DFT results

Crystal & System & Method & Remark & Result \\
\hline
epitaxial Fe film lattice-matched in plane to bare Ti-terminated TiN(111) & film thickness of 2 monolayers & r2SCAN+rVV10 & the slab's magnetism may be an artefact & work function 3.85 eV; shortest adlayer–Ti(substrate) interatomic distance, first adlayer 2.71 angstrom; average Bader charge of the first-layer atoms -0.48 e; top-layer spin magnetic moment per atom (Hirshfeld, absolute value) 3.21 μB; top-layer εd relative to EF -1.21 eV \\
low-density amorphous InGaZnO4 (5.53 g/cm³) & O atom (bonded to 3 In and 1 Zn at 2.09 to 2.16 Å), quenched structure 3, no defects & LAK on r2SCAN geometries & such values missed their lab check; a learned potential made the glass & ¹⁷O QCC (C_Q) -2.66 MHz \\
gas-phase dissociative ionization e⁻ + Rh(allyl)(CO)3 → Rh(CO)3⁺ + allyl + 2 e⁻ & - & r2SCAN-D4//ωB97X-D3(BJ) & not checked against measurements & thermodynamic threshold energy at 0 K 9.92 eV \\
ionizing collision of an electron with a free IrBr(CO)2 molecule producing Ir(CO)2 + Br⁺ + 2e & - & CCSD(T)//ωB97X-D3(BJ) & not checked against measurements; includes a large, rough spin-orbit shift & thermodynamic threshold energy at 0 K 15.09 eV \\
Zn(OH)⁺ + OH + 2e⁻ channel in electron ionization of gas-phase Zn(OH)2 & - & PBE0-D3(BJ)//ωB97X-D3(BJ) & not checked against measurements & thermodynamic threshold energy at 0 K 12.77 eV \\
the reaction MoO2Cl* → MoO2* + Cl* on Mo/Si-terminated tetragonal MoSi2(110) & - & rev-vdW-DF2 & this method missed its lab check; the barrier may be too low, as DFT didn't follow the whole path; the saddle is mainly another motion than the bond's breaking & intrinsic activation energy of the surface step, from the adsorbed reactant 0.79 eV \\
gaseous MoBr3 & name: molybdenum tribromide & ωB97M-V//ωB97X-D3(BJ) & - & ground state multiplicity M 4 \\
vacancy-compensated Gd-doped ZrO2 (monoclinic, P21/c) with 6.25% Gd on cation sites and 1.56% vacancies on O sites & polar-phase (111) in-plane lattice, ε∥ = +2%, this phase in its lowest-energy epitaxial orientation, single quasirandom Zr30Gd2O63 supercell & HSE06 on r2SCAN+rVV10 geometries & not checked against measurements; 4f levels left out & top of the occupied states relative to that of the polar orthorhombic Pca2_1 film, anion-aligned -0.16 eV; CBM position referenced to the CBM of the polar Pca21 film, using anion alignment -0.08 eV \\
Cl substituting for Al at the Σ5 (310)[001] symmetric tilt grain boundary in L1_2-Al3Sc & A = 1.06 nm² per solute & GGA-PBEsol & not checked against measurements & E_seg,min (from a substitutional site in bulk Al3Sc, negative if bound) -1.90 eV \\
wurtzite GaN with Ca on 12.5% of the cation sites and Si on 12.5% of the cation sites & stress-free, one quasi-random Ga36Ca6Si6N48 cell & r²SCAN & not checked against measurements & squared thickness-mode coupling factor k_t² 2.0 % \\
Ga dangling bond (backed by three N) with added O near the interface of SiO2 on the polar faces of GaN & distance from interface 1 0.6 Å, within GaN, (0001) Ga-face in contact with SiO2 & r²SCAN & one site in one model; a metastable level in HSE06; a lower structure may be missing; the passivant also bonds to other atoms; a nearby site is lower; a lower state of another sort isn't counted; the same calculation in HSE06 missed its lab check & +1/0 CTL relative to the GaN VBM 0.22 eV \\
wurtzite ZnO & vacancy–hydrogen complex (V_Zn–H_i), charge 0, spin 1/2, about C1 symmetry, nucleus: O with 4 Zn at 1.96 to 1.99 Å, 3.03 Å from the atom with the most spin & HSE06 & - & ¹⁷O A-tensor eigenvalue of smallest magnitude 2.16 MHz; ¹⁷O principal hyperfine coupling constant (middle by magnitude) 2.24 MHz; largest-magnitude principal value of the ¹⁷O hyperfine tensor -14.2 MHz; core contribution to the ¹⁷O Fermi contact term 4.52 MHz \\
hcp Ru(0001) with a flat, clean surface & primitive 2D unit cell of the surface & r2SCAN + Boltzmann transport & this method missed its lab check & diffusivity of surface scattering, 1 - p (0 if perfectly specular) 0.034; surface-scattering contribution to the resistivity–thickness product per surface, thick-film limit 0.24 μΩ cm nm; surface diffuseness 1 − p of the unrelaxed structure (0 = fully specular) 0.035; (ρ_film − ρ0)·t/2 for a thick film with two identical, totally diffuse surfaces 7.15 μΩ cm nm \\
pair of neutral Na and Ar atoms in vacuum & pair energy minus the sum of the isolated-atom energies, lowest state found & scalar-relativistic CCSD(T) & not checked against measurements & interatomic potential at 2.6 Å 0.247 eV; interatomic potential at 2.8 Å 0.158 eV; interatomic potential at 3 Å 0.106 eV; interatomic potential at 3.25 Å 0.064 eV \\
ion-pair production in the gas phase (e + SnF3Br → SnF3⁺ + Br⁻ + e) & - & B2GP-PLYP-D3(BJ)//ωB97X-D3(BJ) & not checked against measurements & thermodynamic threshold energy at 0 K 9.97 eV \\
clean (111) surface of copper & reaction Hf(NMe2)4 → C8H23HfN4* + H* (by C-H scission; Hf(NMe2)4 = tetrakis(dimethylamido)hafnium) at a full inhibitor layer of HCOOH (bound by HCOOH → CHO2* + ½ H2; 6.7 per nm²), less one molecule per cell,, 1.48 nm² supercell & r2SCAN+rVV10 & not checked against measurements; an unconfirmed saddle; the inhibitors move aside, over an unknown barrier & transition-state energy relative to the separated reactants -1.23 eV; transition-state energy relative to the adsorbed state 0.21 eV \\